vdW-DF predicts that Bi substituting for Te in MoSeTe (space group P63mc) (1 in 8) (remark: doubtful: it includes the strain energy of another functional's geometry) has a substitution energy E_sub of 1.35 eV.

DFT-PBE gives W3Ge2Si4 (space group No. 12) (remark: doubtful: it includes the strain energy of another functional's geometry) a ΔHf of -0.11 eV atom⁻¹.

RPBE predicts that the (11-20) surface of ScHfSi (space group P63/mmc) (9.3 Å film) (remark: doubtful: it includes the strain energy of another functional's geometry) has an E_surf of 0.98 J/m2.

DFT-PBEsol gives N-site As (As_N) (site 1 of 4) in Ga2InN3 (space group No. 146) (1/12 substitution) a substitution energy E_sub of 1.47 eV.